Computed values

| Compound | Case | Theory | Remark | Result |
|---|---|---|---|---|
| Mo(110) (clean surface) | C atom (bonded to H and 2 C, and to 3 Mo of the surface) of intact adsorbed RuCp2, at a coverage of 0.89/nm² | PBEsol ΔSCF on r2SCAN+rVV10 geometries | its lab check passed, but had no case like this; partly dissociated, with a bond stretched by over 18% | C 1s BE (vs. E_F, one-point calibration to experiment) 284.56 eV |
| pristine (101) facet of anatase TiO2 | C atom (bonded to 3 H and Al; C-Al 1.95 Å) of intact adsorbed AlMe2Cl, at a coverage of 0.86/nm² | HSE06 ΔSCF on r2SCAN+rVV10 geometries | its lab check passed, but had no case like this | C 1s BE (vs. E_vac of the adsorbate-free surface, one-point calibration to experiment) 288.34 eV |